Simulation summary

Calculations on LiRh2Sn [Fm-3m] with r2SCAN yield a theoretical density of 9.495 g/cm³, an average nearest-neighbour interatomic distance of 2.660 angstrom, a unit-cell edge length a of 6.144 angstrom and a Sn-site bond length averaged over the 8 nearest neighbours of 2.660 angstrom. With HSE06, we obtain for Ag$_3$Al$_2$GaS$_6$ [No. 157] a theoretical density of 4.761 g/cm³, an average nearest-neighbour interatomic distance of 2.417 angstrom, a unit-cell edge length a of 6.130 angstrom, a cell parameter along the c axis of 6.856 angstrom, an average distance from Al to its 6 nearest neighbors of 2.422 angstrom and an average distance from Ga to its 6 nearest neighbors of 2.461 angstrom. With PBEsol, we obtain for Rh$_2$In$_3$Sn [No. 42] a theoretical density of 9.549 g/cm³, an average nearest-neighbour interatomic distance of 2.762 angstrom, a unit-cell edge length a of 5.700 angstrom, a unit-cell edge length b of 8.987 angstrom, a cell parameter along the c axis of 9.084 angstrom and an average distance from Sn to its 15 nearest neighbors of 3.220 angstrom. Calculations on TlIn$_4$Br$_3$I$_2$ [No. 12] with r2SCAN yield a theoretical density of 4.920 g/cm³, an average nearest-neighbour interatomic distance of 3.224 angstrom, a unit-cell edge length a of 17.06 angstrom, a unit-cell edge length b of 4.744 angstrom, a cell parameter along the c axis of 11.98 angstrom and a lattice parameter β (conventional cell) of 126.3 deg.